Computed values

Compound  System  Functional  Remark  Average length of the stretching bonds [Å]
alpha-cristobalite SiO<sub>2</sub> (101) surface carrying 4.9 × 10¹⁴ single silanols/cm²  band of the symmetric C-H stretch of CH3 bonded to C (2 modes per cell) at the reacting site after the step O-SiMe3* + AlMe2(OiPr) → O-AlMe(OiPr)* + SiMe4 (earlier: SiMe3(NMe2) binds at O-H and loses NMe2 as HNMe2), 1.6 nm² per periodic cell  rev-vdW-DF2  the product may have lower forms  1.102